We ran DFT (PBEsol) on the (010) surface of HfTiO4 in Pc (5.0 Å film) and found that its ionization potential is 7.90 eV.
When a 2D sheet of rhombohedral boron nitride (2-layer) is calculated with DFT (LDA) (remark: doubtful), the ionization potential is 5.99 eV.
We ran r2SCAN+rVV10 on a 2D sheet of ordered Sn0.5Ge0.5SSe in Pm (3-layer) (remark: doubtful) and found that its ionization potential is 5.78 eV.
We ran SCAN on a 2D sheet of ordered Sn0.75Ge0.25C and found that its ionization potential is 4.77 eV.
When the (100) surface of Zn4Se2TeS in I-42m (5.7 Å film) is calculated with HSE06@PBE, the ionization potential is 6.41 eV.
When a 2D sheet of 4H-gallium selenide (4-layer) is calculated with r2SCAN+D3(BJ), the ionization potential is 5.48 eV. In the lab, GaSe (phase not stated) shows an ionisation energy of 5.4 eV.
We ran DFT (PBE) on a 2D sheet of TiMoTe2Se2 and found that its ionization potential is 5.06 eV.
When a 2D sheet of Janus SnSSe (4-layer) is calculated with DFT (LDA) (remark: doubtful), the ionization potential is 5.79 eV.
We ran DFT (PBEsol) on the (100) facet of YTaO4 (yttrium tantalate) in I-4m2 (6.0 Å thick) and found that its ionization potential is 5.67 eV.
We ran HSE06@PBE on a sheet of Bi2Sb2Se3Te3 in Cm (1 layer) (remark: doubtful) and found that its ionization potential is 5.82 eV.
We ran PW91 on the (110) facet of schiavinatoite (BNbO4) (6.7 Å thick) and found that its ionization potential is 7.78 eV.
We ran DFT (LDA) on half-Heusler TiPtGe(110) (4.2 Å thick) and found that its ionization potential is 4.52 eV.